Simulation summary

Ir3Pt (R-3m)
functional: DFT (r2SCAN)
real part of the dielectric function at 633 nm: -26
imaginary permittivity ε″ at 633 nm: 32

La3Ru3Al (Cmcm), 99Ru Mössbauer spectrum
functional: DFT (r2SCAN)
average Mössbauer isomer shift (IS) referenced to ruthenium metal: 0.02 mm/s

pyrite-type RhO₂
functional: DFT (r2SCAN)
net magnetization: 0.26 μB/atom

tetragonal Pb₂ZnSi₂O₇ (P-42₁m, No. 113)
functional: DFT (r2SCAN)
volume: 14.2 Å^3/atom

CaPdPtGa2 (P4/nmm)
functional: DFT (r2SCAN)
G-modulus: 17.1 GPa
E-modulus: 48.5 GPa
ν: 0.42
crystal density: 8.54 g/cc
B: 92.0 GPa
elastic anisotropy index Aᵁ: 3.0

triclinic AgNbS₄ (P1, No. 1)
functional: DFT (r2SCAN)
C44: 7.6 GPa
C55: 7.3 GPa
C66: 4.6 GPa
C14: -0.3 GPa
C15: -2.0 GPa
C16: -2.3 GPa

monoclinic Y₂Ni₂Si (C2/c, No. 15)
functional: DFT (r2SCAN)
principal EFG component Vzz at the Si site: -0.78 ×10²¹ V/m²
electric field gradient asymmetry η at the silicon nucleus: 0.39

tetragonal ScAu₄Zn₃ (P4/mmm, No. 123)
functional: DFT (r2SCAN)
density of states at the Fermi level: 0.33 per eV per atom

monoclinic In₂SiSeS₂ (C2/m, No. 12)
functional: r²SCAN+rVV10
∂Eg/∂p: -162 meV/GPa
calculated band gap volume deformation potential: 3.48 eV
calculated logarithmic volume derivative of the minimum direct bandgap: 3.42 eV
B: 21.4 GPa

tetragonal Pd₁₅AuBi₄ (P4/mmm, No. 123)
functional: DFT (r2SCAN)
Bi 6p electron count per atom (filled states): 2.9
mean energy of the filled bismuth 6p states measured from the Fermi level: -4.70 eV

monoclinic Y₂GaAl₂ (C2/m, No. 12)
functional: DFT (r2SCAN)
Al 3p electron count per atom (filled states): 2.2
mean energy of the filled aluminum 3p states measured from the Fermi level: -2.48 eV

rhombohedral Ba₅La₃Te₈ (R-3m, No. 166)
functional: r²SCAN+rVV10
interband ε2 at 3 eV: 3.0
interband ε2 at 5 eV: 7.2

trigonal Nb₃Fe₅Co₃Al (P3m1, No. 156)
functional: DFT (r2SCAN)
Bader partial charge averaged over Nb sites: 0.91 e
Bader partial charge averaged over Fe sites: -0.39 e
Bader partial charge averaged over Co sites: -0.61 e
Bader partial charge averaged over Al sites: 1.04 e

orthorhombic Li₆MgSn₂ (Pnnm, No. 58)
functional: hybrid DFT (HSE06)
bandgap calculated with spin–orbit coupling (SOC): 0.00 eV

tetragonal LiAuIn₂Se₄ (I-42m, No. 121)
functional: r²SCAN+rVV10 shifted to the HSE06 gap
real part of the refractive index at 589 nm with the electric field perpendicular to c: 2.85
refractive index for 589 nm light polarised parallel to the c-axis: 3.05

GdHS (P-6m2)
functional: DFT (r2SCAN)
θCW: -22 K